Compound; Symmetry; System; Theory; Remark; E_vac − EF [eV]; experiment
LuGa3; -; (111)-cut slab, ≈10-Å-thick layer; DFT-PBEsol; -; 4.0; -
(100) monoclinic TaMoGe2Si2 surface; C2/m; 4.1 Å thick film; DFT-PBEsol; -; 4.5; -
(010) orthorhombic PtPdSi2 surface; Pmc21; 6.1 Å thick film; DFT-PBE; -; 4.9; -
(11-20) hexagonal TiCu surface; P-6m2; 7.9 Å thick film; DFT-PBEsol; -; 3.3; -
GeSb2Se4; R3m; sheet, 2 layers; DFT-r2SCAN; doubtful; 4.5; -
(11-20) AlB2-type zirconium boride surface; -; 6.3 Å thick film; DFT-PBEsol; -; 4.0; ZrB2 (P6/mmm): work function 3.7 eV (probably effective work function, type uncertain, thermionic emission)
(001) tetragonal InGaBi2 surface; P-4m2; 14.4 Å thick film; DFT-PBEsol; -; 4.3; -
(010) monoclinic Pd2GeSi surface; P21/m; 7.0 Å thick film; DFT-r2SCAN; -; 4.6; -
gallium(III) antimonide; -; (110)-cut slab, approximately 9 Å thick, with N on the outermost Sb sites; DFT-PBE; -; 4.8; -
(110) full-Heusler TiFe2Sn surface; -; 10.5 Å thick film; DFT-r2SCAN; doubtful; 4.4; -
(010) orthorhombic cobalt ditelluride surface; Pnnm; 15.5 Å thick film; DFT-PBEsol; -; 4.7; -
(100) tetragonal IrPtO4 surface; P-421m; 9.1 Å thick film; DFT-PBE; -; 6.7; -
rhombohedral PtTe; R-3m; 2D sheet, 2 ML; r2SCAN+rVV10; -; 4.8; -
(11-20) trigonal TiTaAlC surface; P-3m1; 6.2 Å thick film; DFT-PBE; -; 3.6; -
Ni4GeSi; Pmn21; (100) surface, 7.5 Å film; DFT (LDA); -; 5.0; -
(110) fcc cobalt metal surface; -; 9.8 Å thick film; DFT-PBEsol; doubtful; 4.6; Co (fcc, Fm-3m): work function 5 eV
(110) tetragonal Ti2ZrCN2 surface; I4/mmm; 8.8 Å thick film; DFT-PBEsol; -; 3.0; -
titanium; -; (11-20)-cut slab, ≈7-Å-thick layer; optB86b-vdW; -; 3.4; -
(001) monoclinic MnCu5 surface; P2/m; 19.0 Å thick film; DFT-PBEsol; -; 4.8; -
(100) monoclinic CoNiAl2 surface; P21; 13.7 Å thick film; WC; -; 4.4; -
WMoAs2I2; -; sheet; DFT-r2SCAN; doubtful; 3.1; -
HfCu; Pm-3m; (110) surface, 6.8 Å film; DFT-PBEsol; -; 4.1; -
(010) orthorhombic HfTiSi4 surface; Amm2; 7.2 Å thick film; DFT-PBE; -; 4.6; -
VN; F-43m; (110) surface, 10.8 Å film; r2SCAN+rVV10; -; 4.5; VN (Fm-3m): work function 3.56 eV